With MGGAC, we obtain for C10H12O8 (P-1) (at 4.5 GPa) (remark: doubtful) a conduction-band effective mass of 3.83 m_e.

With r2SCAN, we obtain for BaHfSb2O8 (C2/m) (-0.75% biaxial strain in the (001) plane) a conduction-band effective mass of 0.48 m_e.

With LAK, we obtain for SnC2N2Se2 (P-1) a conduction-band effective mass of 1.15 m_e.

With r2SCAN, we obtain for RbMg₄Sb₃ (P4/mmm) (-0.5% [001] uniaxial strain) a conduction-band effective mass of 0.37 m_e.

Calculations on Cd₂HgZnS₄ (Pm) with r2SCAN yield a conduction-band effective mass of 0.13 m_e.

Calculations on C50H56F4N4O2 (P-1) with LDA yield a conduction-band effective mass of 1.70 m_e.

Calculations on CTe₂ (carbon ditelluride) (Pbcn) with MGGAC (remark: doubtful) yield a conduction-band effective mass of 0.79 m_e.

With r2SCAN, we obtain for rock-salt strontium oxide (Fm3̄m) (under biaxial strain of +1% in the (110) plane) (remark: doubtful) a conduction-band effective mass of 0.52 m_e. In experiments on unstrained SrO (Fm-3m), the electron mass is 0.77 m_e (polaron, Hall mobility).

With LDA, we obtain for C₁₂H₁₂N₂Se₂ (P1̄) (at 3 GPa) a conduction-band effective mass of 1.28 m_e.

Calculations on ordered W₀.₇₅Mo₀.₂₅O₃ (Pmmm) (under biaxial strain of -1.6% in the (010) plane) with PBEsol (remark: doubtful) yield a conduction-band effective mass of 0.22 m_e.

Calculations on Ti2Au2AlTl (P-4m2) with MS1 yield a conduction-band effective mass of 0.69 m_e.

Calculations on Sr₂GeS₃ (C2/c) (using the Sr₂SnS₃ cell parameters) with GLLB-SC yield a conduction-band effective mass of 0.82 m_e.

With rVV10, we obtain for C₁₁H₂₀As₂O₃ (P1) (remark: doubtful) a conduction-band effective mass of 5.20 m_e.

Calculations on TlScF₆ (R3̄) with PBEsol yield a conduction-band effective mass of 0.87 m_e.

With HSE06, we obtain for Ba2Cu2Cd2Te5 (P1) (remark: doubtful) a conduction-band effective mass of 0.37 m_e.

Calculations on C₅Cl₃MnO₅Sn (P2₁/c) (under biaxial strain of +2% in the (001) plane) with rVV10 yield a conduction-band effective mass of 1.85 m_e.

With HSEsol+SOC, we obtain for C₂H₆Hg₂O₆S₂ (C2/c) (at 1.5 GPa) a conduction-band effective mass of 0.64 m_e.

Calculations on BaC₂ (barium carbide) (C2/m) with r2SCAN yield a conduction-band effective mass of 0.57 m_e.

With optB86b-vdW, we obtain for ZrS3 (Cmcm) a conduction-band effective mass of 0.74 m_e.

With r2SCAN, we obtain for Y2S3 (Fddd) (-2% biaxial strain in the (001) plane) a conduction-band effective mass of 0.45 m_e.

With PBEsol, we obtain for Cd₃MgS₂Te₂ (Pmm2) (under biaxial strain of +1.6% in the (100) plane) a conduction-band effective mass of 0.10 m_e.

Calculations on SrGeBr₆ (R3̄m) with PBEsol yield a conduction-band effective mass of 0.26 m_e.

With r2SCAN, we obtain for PbTiO₃ (PTO) (Amm2) a conduction-band effective mass of 0.90 m_e.

Calculations on YAlCl₆ (C2) (under biaxial strain of +1% in the (001) plane) with r2SCAN+D3(BJ) (remark: doubtful) yield a conduction-band effective mass of 1.35 m_e.

With rVV10, we obtain for carbon dioxide-I a conduction-band effective mass of 0.71 m_e.

With rVV10, we obtain for C₄H₂₀Cl₆Ir₂O₆ (P1̄) (remark: doubtful) a conduction-band effective mass of 3.51 m_e.

Calculations on BaCuSeF (P4/nmm) (on the lattice of SrCuSeF) with PBEsol yield a conduction-band effective mass of 0.45 m_e.

Calculations on Lu₂CCl₂ (P3̄m1) (using the Sc₂CCl₂ cell parameters) with HSE06+D3(BJ) yield a conduction-band effective mass of 0.34 m_e.

With WC, we obtain for K2NiF4-type calcium orthogermanate (under biaxial strain of -0.75% in the (100) plane) a conduction-band effective mass of 0.43 m_e.

Calculations on BiPbF7 (P-1) with rVV10 yield a conduction-band effective mass of 1.07 m_e.

Calculations on SrMoS4 (I41/amd) with TASK yield a conduction-band effective mass of 0.73 m_e.

With r2SCAN+D3(BJ), we obtain for stibnite antimony sulfide (Pnma) (-0.75% [001] uniaxial strain) a conduction-band effective mass of 0.41 m_e.